formula  symmetry  case  theory  remark  result
trigonal CuPtSn2  P-3m1, no. 164  (0001) in-plane biaxial strain of +1.6%  DFT (PBEsol)  -  DOS within ~0.2 eV of EF 0.404 states/eV per atom; average Fermi velocity 8.536 10⁵ m/s; ⟨σ∥⟩ (tension positive) 2.782 GPa
orthorhombic InN3ScY  Imm2, no. 44  -  revPBE  doubtful  hole effective mass (harmonic mean over directions) 0.628 m_e
hexagonal NaOTl  P6_3mc, no. 186  (0001) in-plane biaxial strain of -0.5%  PET-OMat-S (machine-learned potential)  -  ΔE vs. the undeformed cell 0.262 meV/atom; ⟨σ∥⟩ (tension positive) -0.399 GPa
rhombohedral Cl3CsGe  R3m, no. 160  +1.5% biaxial (0001) strain at constant perpendicular cell length  DFT (PBE)  -  lowest zone-center optical phonon frequency (negative if imaginary) 22.59 1/cm
tetragonal P2SZn4  P4/mmm, no. 123  -  PET-MAD-S 1.6 (machine-learned potential)  -  volume 17.9 Å³/atom
orthorhombic As3CoTmZn2  Pnma, no. 62  -  DFT (PBE)  -  volume 18.4 Å³/atom
monoclinic ordered Hf0.25Zr0.25Ti0.5O2  Cm, no. 8  -3% axial strain along [010] at fixed cross-section  hybrid DFT (HSE06)  -  calculated direct gap Eg,dir 5.195 eV
cubic HgLiMgPd  F-43m, no. 216  -  DFT (PBEsol)  doubtful  lowest zone-center optical phonon frequency (negative if imaginary) 123.0 1/cm